Crystal  Symmetry  System  Method  Result
Sn2Si4C5Ge  Cm  +4.5% [010]/[100] shear strain  DFT (PBEsol)  density of states within about 0.4 eV of the Fermi level 0.121 states/eV per atom; energy relative to the unstrained cell 7.171 meV/atom; shear stress 3.792 GPa
ordered Mg0.5Zn0.5O  P4/mmm  -4.5% [100] uniaxial strain  PET-OMat-S (machine-learned potential)  volume 10 Å³ per atom
AuBi3 intermetallic  Fm-3m  -  DFT (LDA)  energy of formation 0.2 eV per atom
ordered In0.25Ga0.25Sc0.5N  Pm  -  DFT (r2SCAN)  mean electron mass 0.21 electron masses